Calculated properties

According to r²SCAN+U, a neutral missing O atom (VO) in tephroite (Mn2SiO4) (site 4c at 0.05 0.25 0.71, O-rich) has a defect formation energy of 5.83 eV.

According to r2SCAN meta-GGA, the (111) Mg2RhPt surface [Fm-3m, No. 225] (outermost layer a half layer of Pt, subsurface Mg) has a work function of 4.27 eV.

At the HSE06 hybrid DFT level, a chemically disordered alloy of Zn2MoO4(Se0.2Te0.8O3) [P2_1, No. 4] shows a calculated band gap of 4.89 eV.

According to r2SCAN meta-GGA, the As-Si pair (AsGe–SiGe) in tetragonal GeO2 has a transition level above valence band (+1/-1) of 2.57 eV.